Simulation summary

Calculations on Sn substituting for Ti in HfTiN2 (P-6m2) (1 in 9) with PBE (remark: doubtful: it includes the strain energy of another functional's geometry) yield a ΔE_sub of 7.43 eV.

With PBE+D3(BJ), we obtain for Au substituting for Cd in CdHgS2 (P-4m2) (1 in 8) (remark: doubtful: it includes the strain energy of another functional's geometry) a ΔE_sub of 2.21 eV.

Calculations on substitutional Bi on the Sb site (site 2 of 2) in rhombohedral GeSb₂Se₂Te₂ (R3m) (1 of 8 replaced) with AM05 (remark: doubtful: it includes the strain energy of another functional's geometry) yield a ΔE_sub of -0.25 eV.

With LDA, we obtain for Si substituting for Sn in SrAlSnH (P3m1) (1 in 9) (remark: doubtful: it includes the strain energy of another functional's geometry) a ΔE_sub of 0.19 eV.

With PBE+D3(BJ), we obtain for substitutional Cu on the Ni site in CdI2-type nickel dioxide (1-in-9 doping, with -0.5% equibiaxial strain parallel to (0001)) (remark: doubtful) a ΔE_sub of 2.16 eV.

With PET-MAD-S 1.6 (machine-learned potential), we obtain for substitutional Bi on the Ge site in tetragonal IrPdGe (P4/nmm) (1 of 8 replaced) a ΔE_sub of 1.46 eV.

Calculations on N substituting for C in Ge7C (P-43m) (1 in 4) with SevenNet-l3i5 (machine-learned potential) yield a ΔE_sub of -0.88 eV.

With PBE, we obtain for W substituting for Mo in MoSTe (P63mc) (1 in 8) (remark: doubtful: it includes the strain energy of another functional's geometry) a ΔE_sub of 0.38 eV.

Calculations on substitutional In on the Li site in cubic LiMg₂Ga (Fm3̄m) (1 of 8 replaced) with LDA yield a ΔE_sub of 0.69 eV.

Calculations on substitutional Zn on the Al site in rhombohedral ordered Sc₀.₆Al₀.₄N (R3̄m) (1 of 8 replaced) with PBE (remark: doubtful: it includes the strain energy of another functional's geometry) yield a ΔE_sub of 3.95 eV.

With PET-MAD-S 1.6 (machine-learned potential), we obtain for substitutional Sr on the Ba site in ThCr2Si2-type BaPd₂As₂ (1 of 5 replaced) a ΔE_sub of 0.00 eV.

Calculations on substitutional Ge on the Si site in low cristobalite (silica) (1 of 8 replaced) with PBE yield a ΔE_sub of 3.72 eV.

With RPBE, we obtain for substitutional Sb on the Se site (site 2 of 4) in rhombohedral aluminum selenide (R3) (1 of 24 replaced) (remark: doubtful: it includes the strain energy of another functional's geometry) a ΔE_sub of 1.46 eV.

Calculations on substitutional Cd on the Al site (5-fold site) in rhombohedral alumina (R3m) (1 of 14 replaced) with r2SCAN (remark: doubtful) yield a ΔE_sub of 8.84 eV.

With LDA, we obtain for Li substituting for Hg (site 1 of 2) in Mg3Hg2ZnS6 (P3m1) (1 in 6) (remark: doubtful: it includes the strain energy of another functional's geometry) a ΔE_sub of -1.10 eV.

With PBEsol, we obtain for Cu substituting for Pd in C15 Laves phase BaPd2 (Fd-3m) (1 in 16) a ΔE_sub of 0.90 eV.

Calculations on a substitutional Zn impurity in fcc cobalt (1 of 27 replaced) with PBEsol yield a ΔE_sub of -0.09 eV.

Calculations on substitutional Au on the Ni site in cubic NiMg (Pm3̄m) (1 of 16 replaced) with PBEsol yield a ΔE_sub of -0.83 eV.

Calculations on substitutional Cd on the Al site in tetragonal RuCuAl₂ (P4/mmm) (1 of 16 replaced) with rSCAN (remark: doubtful: it includes the strain energy of another functional's geometry) yield a ΔE_sub of 1.84 eV.

With PET-OMat-S (machine-learned potential), we obtain for substitutional Se on the Te site in zinc-blende ZnTe (1 of 16 replaced) a ΔE_sub of -0.37 eV.

Calculations on As substituting for Se (next to 3 Bi) in Bi3Sb3Se4Te5 (P1) (1 in 8) with r2SCAN+D3(BJ) yield a ΔE_sub of 1.14 eV.

Calculations on substitutional Bi on the Ge site (site 1 of 2) in monoclinic ordered Si₂.₅Ge₁.₅C (C2) (1 of 9 replaced) with PBE yield a ΔE_sub of 2.00 eV.

Calculations on Pb substituting for Bi (site 2 of 2) in Bi2VAsO8 (C2) (1 in 4) with PBE yield a ΔE_sub of 1.32 eV.

With LDA, we obtain for substitutional Ag on the Zn site in trigonal ordered Mg₀.₅Zn₀.₅O (P3m1) (1 of 9 replaced) (remark: doubtful: it includes the strain energy of another functional's geometry) a ΔE_sub of 4.10 eV.

Calculations on substitutional B on the C site in rhombohedral CaCdC₂O₆ (R3̄) (1 of 8 replaced) with SevenNet-0 (machine-learned potential) yield a ΔE_sub of -1.22 eV.

With PET-OMat-S (machine-learned potential), we obtain for substitutional In on the Zn site in trigonal ordered Mg₀.₅Zn₀.₅Se (P3m1) (1 of 9 replaced) a ΔE_sub of 0.91 eV.

With PBE, we obtain for Sn substituting for Nb (14-fold site) in TiNb2Mo4 (Cm) (1 in 8) (remark: doubtful: it includes the strain energy of another functional's geometry) a ΔE_sub of 0.01 eV.

With PBE, we obtain for substitutional B on the Si site in orthorhombic disilicon dinitride oxide (Cmc2₁) (1 of 12 replaced) a ΔE_sub of 2.99 eV.

With PBEsol, we obtain for Sn substituting for Sb in InGaAsSb (R3m) (1 in 7) (remark: doubtful: it includes the strain energy of another functional's geometry) a ΔE_sub of 0.59 eV.

With PBEsol, we obtain for substitutional Sn on the Hf site in tetragonal Hf₂GeSiTe₂ (P4̄m2) (1 of 8 replaced) a ΔE_sub of 3.49 eV.

With PET-MAD-S 1.6 (machine-learned potential), we obtain for substitutional Zn on the Ga site in trigonal In₂GaSbAs₂ (P3m1) (1 of 4 replaced) a ΔE_sub of 0.46 eV.

Calculations on substitutional Te on the I site in tetragonal CdHgBr₂I₂ (P4̄m2) (1 of 8 replaced) with PBE+D3(BJ) yield a ΔE_sub of 1.93 eV.